{"compound": "InGaZnO4 (amorphous, low density, 5.53 g/cm³)", "system": "Ga atom (bonded to 5 O at 1.83 to 2.18 Å), defect-free, quenched sample 2", "method": "LAK on r²SCAN geometries", "remark": "such values missed their lab check; a learned potential made the glass", "quadrupole coupling C_Q of ⁷¹Ga [MHz]": 20.9}
{"compound": "gaseous Ge(NCO)4", "system": "name: tetrakis(isocyanato)germane", "method": "B2GP-PLYP-D3(BJ)//ωB97X-D3(BJ)", "remark": "not checked against measurements", "vertical ionization energy [eV]": 11.40, "adiabatic ionization energy [eV]": 10.90, "adiabatic electron affinity [eV]": 1.64, "anion vertical detachment energy [eV]": 3.80}
{"compound": "reaction Ru(C2H5)Cp(CO)2* → Ru(cyclo[CCHCHCHCH])(C2H5)(CO)2* + H* on Ru(0001) precovered with 10.1 O per nm²", "system": "1.59 nm² cell", "method": "RPBE//rev-vdW-DF2", "remark": "it binds differently on the clean surface", "energy of the transition state less that on the clean surface, both relative to the gas [eV]": 1.67}
{"compound": "H-decorated Si dangling-bond defect (two Si-Si back bonds, one Si-O back bond) close to the Si(001)-HfO2 interface", "system": "0.6 Å into the Si from interface 2, the lower (001) face of Si against HfO2", "method": "HSE06", "remark": "one site in one model", "net spin moment (charge state 0) [μB]": 0.00}
{"compound": "gaseous Ni(allyl)", "system": "name: (allyl)nickel", "method": "binary-encounter-Bethe (BEB) theory on Hartree-Fock orbitals with an ωB97M-V threshold", "remark": "not checked against measurements; its ionization threshold is unsure; Hartree-Fock's electronic state may differ from DFT's", "total electron-impact ionization cross section at 8 eV [Å²]": 0.293, "total electron-impact ionization cross section at 10 eV [Å²]": 1.04, "total electron-impact ionization cross section at 12 eV [Å²]": 1.78, "total electron-impact ionization cross section at 15 eV [Å²]": 2.81, "total electron-impact ionization cross section at 20 eV [Å²]": 4.73, "total electron-impact ionization cross section at 30 eV [Å²]": 7.50}
{"compound": "Y substituting for Hf paired with an O vacancy at the 180° domain wall on (010) in polar orthorhombic (Pca2₁) HfO2", "system": "with the tetragonal pattern kept and the polar layers in register, charge +1, defect at (0, 0, 0) and (-0.25, -0.25, 0.25) of the non-polar parent's cell, 3-fold O site, one defect per 53 Å² of wall, wall moving with oxygen staying in its cation tetrahedron", "method": "PBEsol on r²SCAN+rVV10 geometries", "remark": "not checked against measurements; the wall slides freely from some places; only estimated from the clean wall's barrier; uncorrected for its images' field, which can attract the wall", "highest overall climb for the wall to pass the defect (easier direction) [eV]": 1.389, "highest overall climb for the wall to pass the defect (harder direction) [eV]": 1.486}
{"compound": "clean strained Si(001)-(2×1), ε∥ = +1.5%", "system": "reaction Ga (adatom) + Si (top layer) → Ga (top layer) + Si (adatom) (an adatom's exchange into the top layer), 2.44 nm² cell", "method": "transition-state theory on RPBE//r²SCAN+rVV10", "remark": "not checked against measurements; a bare dimer is flat rather than buckled in some state; its electronic state is in doubt; on this stretched face a flat dimer may be lower", "log10 of the rate constant of crossing the barrier in s⁻¹ (400 °C)": 2.0, "log10 of the rate constant of crossing the barrier in s⁻¹ (600 °C)": 4.4, "log10 of the rate constant of crossing the barrier in s⁻¹ (800 °C)": 6.0, "log10 of the rate constant of crossing the barrier in s⁻¹ (1000 °C)": 7.1}
{"compound": "gas-phase reaction ZnCl(OiPr) → Zn(OiPr) + Cl", "method": "CCSD(T)//PBE0-D3(BJ)", "bond dissociation enthalpy at 298 K [kJ/mol]": 440.0}
{"compound": "ZrO2/SiO2 gate stack on Si(001)", "system": "O atom (bonded to 4 Zr at 2.12 to 2.35 Å; 4.0 Å into the amorphous ZrO2 from the SiO2/ZrO2 interface nearest the channel's upper face) in a stack", "method": "r²SCAN ΔSCF on HSE06 geometries", "remark": "atoms' shifts narrowly missed their lab check; one small model of the interface; a final state kept from drawing electrons into an empty level; includes this model's interface dipole", "core-level O 1s binding-energy shift (relative to the mean line inside the amorphous SiO2 on the channel's upper face) [eV]": -1.67}
{"compound": "bcc Mo(110) / 7.1 C atoms per nm² / bcc W(110) junction", "system": "listed from the bottom up, strained by up to 0.3%, close-packed rows parallel", "method": "PBEsol", "remark": "the same calculation in r2SCAN missed its lab check; an idealized interface; a lower structure may exist", "work of separation (at the weakest cut) [J/m²]": 5.53}
{"compound": "Ta adatom on a free-standing 1T-SnS2 monolayer with a nearest-neighbour S divacancy across the layer, one vacancy in the top and one in the bottom face", "method": "RPBE on r²SCAN+rVV10 geometries", "remark": "the same calculation in r2SCAN+rVV10 missed its lab check", "energy relative to the free atom (at the transition state for passing through) [eV]": -6.21, "energy relative to an adatom on the pristine sheet (at the transition state for passing through) [eV]": 0.37}
{"compound": "4H-SiC (P63mc) with Ga on 1.56% of the C sites (7.6×10²⁰ cm⁻³)", "system": "periodic array of neutral dopants, site beside 4 Si (hexagonal), at the undoped r2SCAN lattice, site symmetry 3m, no spin-orbit coupling", "method": "TASK on r²SCAN geometries", "remark": "not checked against measurements; another form is close in energy, and other methods may prefer it", "shift on doping of the lowest level into which the valence band edge splits (majority spin) [eV]": -0.136, "spectral weight of the lowest level into which the valence band edge splits (majority spin) [%]": 79, "shift on doping of the second-lowest level into which the valence band edge splits (majority spin) [eV]": 1.015, "spectral weight of the second-lowest level into which the valence band edge splits (majority spin) [%]": 17}